tetragonal Ga4RuY2Ge2 in I4/mmm by r2SCAN -> density 6.67 g/cm³, energy above competing phases 14 meV/atom, cohesive energy 4.37 eV/atom, states at Fermi level 0.38 per eV per atom
hexagonal PdRhBa2 in P6_3/mmc by rev-vdW-DF2 -> density 5.60 g/cm³, energy above competing phases 68 meV/atom, states at Fermi level 0.52 per eV per atom
tetragonal Hf3Ge2 in P4/mbm by r2SCAN -> density 12.06 g/cm³, cohesive energy 6.13 eV/atom, states at Fermi level 0.606 per eV per atom
Nb3S2 in I4/mmm by rev-vdW-DF2 -> density 6.65 g/cm³, energy above competing phases 72 meV/atom, states at Fermi level 0.43 per eV per atom
MgAl2Te4 in I-4 by r2SCAN+rVV10 -> density 4.33 g/cm³, energy above competing phases -19 meV/atom, cohesive energy 3.45 eV/atom
tetragonal Sn2CdBeSb4 in I-42m by r2SCAN+rVV10 -> density 5.69 g/cm³, energy above competing phases 8 meV/atom, cohesive energy 2.95 eV/atom
tetragonal Mo2TaO6 in P4_2/mnm by r2SCAN -> density 7.49 g/cm³, energy above competing phases 53 meV/atom, cohesive energy 6.38 eV/atom
orthorhombic ScB3O6 in Ibam by r2SCAN -> density 3.23 g/cm³, energy above competing phases 67 meV/atom, cohesive energy 6.82 eV/atom
Ga4SnSb2Te in I-4 by r2SCAN -> density 5.43 g/cm³, energy above competing phases 23 meV/atom, cohesive energy 2.95 eV/atom
tetragonal RhHfY in P4/nmm by r2SCAN+rVV10 -> density 9.02 g/cm³, energy above competing phases 51 meV/atom, cohesive energy 6.22 eV/atom, states at Fermi level 1.18 per eV per atom
monoclinic ScY3S6 in P2_1/m by r2SCAN+rVV10 -> density 3.81 g/cm³, energy above competing phases 8 meV/atom, cohesive energy 5.93 eV/atom
spinel Cr2CoO4 in Fd-3m by r2SCAN+U -> density 5.18 g/cm³, energy above competing phases -81 meV/atom; vs observed: density = 5.14 g/cm³ (298 K)
orthorhombic CoYO3 in Pnma by r2SCAN -> density 6.37 g/cm³, energy above competing phases 14 meV/atom
Ti5VFe4 in R-3m by r2SCAN -> density 6.43 g/cm³, energy above competing phases 22 meV/atom, cohesive energy 4.84 eV/atom, states at Fermi level 0.27 per eV per atom
orthorhombic ZnBaF4 in Cmc2_1 by rev-vdW-DF2 -> density 5.14 g/cm³, energy above competing phases 2 meV/atom
Nd4GaTe3 in P2/c by r2SCAN+rVV10 -> density 6.86 g/cm³, energy above competing phases 0 meV/atom, states at Fermi level 0.32 per eV per atom
cubic ReW2Ti in F-43m by r2SCAN -> density 16.20 g/cm³, energy above competing phases 36 meV/atom, cohesive energy 7.28 eV/atom, states at Fermi level 0.43 per eV per atom
α-Mo2ZrO8 by r2SCAN+rVV10 -> density 4.05 g/cm³, energy above competing phases 29 meV/atom, cohesive energy 6.24 eV/atom; vs observed: Mo2ZrO8 (phase not stated): density = 3.9 g/cm³
monoclinic Sc5S6 in C2/m by PBEsol -> density 3.44 g/cm³, energy above competing phases -30 meV/atom, states at Fermi level 0.41 per eV per atom
trigonal In3Ag2 in P-3m1 by r2SCAN -> density 8.13 g/cm³, energy above competing phases 60 meV/atom, cohesive energy 2.59 eV/atom, states at Fermi level 0.33 per eV per atom
tetragonal HgTmO in P4/nmm by r2SCAN -> density 11.46 g/cm³, energy above competing phases -16 meV/atom, states at Fermi level 0.23 per eV per atom
stannite-type InZn2CuS4 by vdW-DF-cx -> density 4.49 g/cm³, energy above competing phases 5 meV/atom
monoclinic VPaO5 in C2/c by r2SCAN+rVV10 -> density 5.37 g/cm³, energy above competing phases 20 meV/atom, cohesive energy 6.90 eV/atom
orthorhombic In2Ag3Rb in Cmcm by r2SCAN -> density 6.68 g/cm³, energy above competing phases 45 meV/atom, cohesive energy 2.45 eV/atom, states at Fermi level 0.31 per eV per atom
hexagonal SnPdLa in P-62m by r2SCAN -> density 8.38 g/cm³, energy above competing phases -45 meV/atom, cohesive energy 4.75 eV/atom, states at Fermi level 0.24 per eV per atom
tetragonal GaTlSe2 in I4/mcm by r2SCAN -> density 6.72 g/cm³, energy above competing phases 11 meV/atom, cohesive energy 3.18 eV/atom; vs observed: density = 6.72 g/cm³ (TlSe type, high-pressure form II, directly measured density)
monoclinic Sn2BaO3 in C2/c by r2SCAN+rVV10 -> density 5.73 g/cm³, energy above competing phases 112 meV/atom, cohesive energy 4.97 eV/atom
scheelite-type MoSrO4 in I4_1/a by r2SCAN -> density 4.69 g/cm³, energy above competing phases -256 meV/atom, cohesive energy 5.90 eV/atom; vs observed: density = 4.662 g/cm³ (scheelite)
TlCuPSe3 in P21/c by r2SCAN+rVV10 -> density 6.02 g/cm³, energy above competing phases -11 meV/atom, cohesive energy 3.32 eV/atom
orthorhombic AlSr3As3 in Cmce by r2SCAN -> density 4.24 g/cm³, energy above competing phases -42 meV/atom, cohesive energy 3.78 eV/atom; vs observed: AlSr3As3 (orthorhombic): density = 4.29 g/cm³ (200 K, from X-ray cell)
SmAl3Br12 in P3121 by r2SCAN+rVV10 -> density 3.57 g/cm³, energy above competing phases 12 meV/atom
Li2Pr2Cu15 in R-3m by r2SCAN -> density 7.77 g/cm³, energy above competing phases 7 meV/atom, states at Fermi level 0.60 per eV per atom